DFT results

r2SCAN gives orthorhombic IrMo2VZr2 (Cmcm) a mean bond length at the Mo site for 6-fold coordination of 2.638 Å.